When La3Sn2Ga (P-3m1) is calculated with r²SCAN, the minimum optical phonon frequency ω_min at the Γ point (imaginary modes negative) is 41.89 cm⁻¹.
In the lab, unstrained CaF2 (fluorite, Fm-3m) shows a thermal conductivity of 10 W/(m K) (273 K). When CaF2 (Fm-3m) (-0.75% uniaxial strain along [110]) is calculated with PBEsol, the minimum optical phonon frequency ω_min at the Γ point (imaginary modes negative) is 245.4 cm⁻¹, the κl,avg (300 K) is 8.917 W/(m K) and the mean κ_lat of the monoisotopic crystal at room temperature is 8.957 W/(m K).
We ran PBEsol on CoNi3 (R-3m) and found that its minimum optical phonon frequency ω_min at the Γ point (imaginary modes negative) is 112.0 cm⁻¹.
We ran HSE06 on CoAgTe4 (P2/m) (at 1.5 GPa) and found that its minimum optical phonon frequency ω_min at the Γ point (imaginary modes negative) is 63.03 cm⁻¹.
When GaAlSSe2 (Cc) ((001) biaxial strain, ε∥ = -4.5%, ε⊥ = 0) is calculated with HSE06, the minimum optical phonon frequency ω_min at the Γ point (imaginary modes negative) is 65.11 cm⁻¹.
We ran PBEsol on TiWAl intermetallic (Cmcm) and found that its minimum optical phonon frequency ω_min at the Γ point (imaginary modes negative) is 91.27 cm⁻¹, its λ is 0.537 and its electron mean free path λ (300 K) is 4.250 nm.
We ran PBEsol on V2WIn intermetallic (P4/mmm) (in the unit cell of Ti2WIn) and found that its minimum optical phonon frequency ω_min at the Γ point (imaginary modes negative) is 101.7 cm⁻¹.
When LiScRhSb (F-43m) is calculated with PBEsol, the minimum optical phonon frequency ω_min at the Γ point (imaginary modes negative) is 161.7 cm⁻¹, the κl,avg (300 K) is 11.01 W/(m K), the mean κ_lat of the monoisotopic crystal at room temperature is 11.09 W/(m K) and the birefringence (ne − no) is 0.000.
When GaBiS4 (Cmmm) is calculated with SevenNet-l3i5 (machine-learned potential), the minimum optical phonon frequency ω_min at the Γ point (imaginary modes negative) is -74.14 cm⁻¹.
When TiAgGa2 intermetallic (P4/mmm) (in the unit cell of ZrAgGa2) is calculated with PBEsol, the minimum optical phonon frequency ω_min at the Γ point (imaginary modes negative) is 88.98 cm⁻¹.
When Ge4Sn (R3m) is calculated with GFN1-xTB (tight binding), the minimum optical phonon frequency ω_min at the Γ point (imaginary modes negative) is 28.46 cm⁻¹.
When Co4PtAl5 (P4/mmm) (+3.38% shear strain between [110] and [001]) is calculated with MACE-MPA-0 (machine-learned potential), the minimum optical phonon frequency ω_min at the Γ point (imaginary modes negative) is 65.99 cm⁻¹.
We ran r²SCAN on cubic rubidium calcium trichloride and found that its minimum optical phonon frequency ω_min at the Γ point (imaginary modes negative) is 22.90 cm⁻¹.
We ran PBEsol on the silver copper indium sulfide AgCuIn2S4 (I-42m) and found that its minimum optical phonon frequency ω_min at the Γ point (imaginary modes negative) is 48.89 cm⁻¹.
We ran PBEsol on CaMgAsH (P4/nmm) and found that its minimum optical phonon frequency ω_min at the Γ point (imaginary modes negative) is 93.97 cm⁻¹.
We ran r²SCAN on In2B3As2Sb3 (Imm2) and found that its minimum optical phonon frequency ω_min at the Γ point (imaginary modes negative) is 32.13 cm⁻¹.